Simulation summary

1. Nb14RhZn (Cmmm, No. 65): r2SCAN width of hyperbolic range 0.00 eV, mean interband ε2 from 800 to 2500 nm 66
2. SrCaPdGa (Amm2, No. 38): r2SCAN width of hyperbolic range 0.00 eV, mean interband ε2 from 800 to 2500 nm 25
3. CaNi5Sb3 (Cmcm): r2SCAN width of hyperbolic range 0.00 eV, mean interband ε2 from 800 to 2500 nm 37
4. Ni5RuZn4 (P4/mmm, No. 123): r2SCAN width of hyperbolic range 0.00 eV, mean interband ε2 from 800 to 2500 nm 51
5. Ba6Au5Bi (Immm, No. 71): r2SCAN width of hyperbolic range 0.00 eV, mean interband ε2 from 800 to 2500 nm 19
6. HfTiPd (P4/nmm, No. 129): r2SCAN width of hyperbolic range 0.00 eV, mean interband ε2 from 800 to 2500 nm 36
7. HfTa4Nb (P-3m1): r2SCAN width of hyperbolic range 0.00 eV, mean interband ε2 from 800 to 2500 nm 23
8. Ca2PtAu3Al4 (P-4m2, No. 115): r2SCAN width of hyperbolic range 0.00 eV, mean interband ε2 from 800 to 2500 nm 49
9. Sc6Mg5Ag (Cmmm, No. 65): r2SCAN width of hyperbolic range 0.00 eV, mean interband ε2 from 800 to 2500 nm 24
10. La6C2NSe3 (C2/m, No. 12): r2SCAN width of hyperbolic range 0.00 eV, mean interband ε2 from 800 to 2500 nm 1.9
11. Pd8Pt2Sn (C2/m, No. 12): r2SCAN width of hyperbolic range 0.00 eV, mean interband ε2 from 800 to 2500 nm 62
12. La2Ir2AsPO2 (P4mm, No. 99): r2SCAN width of hyperbolic range 0.46 eV, mean interband ε2 from 800 to 2500 nm 4.3
13. YGa3 (R-3m, No. 166): r2SCAN width of hyperbolic range 0.00 eV, mean interband ε2 from 800 to 2500 nm 62
14. Y4Au3Zn (Pmm2, No. 25): r2SCAN width of hyperbolic range 0.00 eV, mean interband ε2 from 800 to 2500 nm 42
15. SrPd3 (R-3m): r2SCAN width of hyperbolic range 0.00 eV, mean interband ε2 from 800 to 2500 nm 34
16. NiRh4ZnAl2 (P4/mmm, No. 123): r2SCAN width of hyperbolic range 0.00 eV, mean interband ε2 from 800 to 2500 nm 31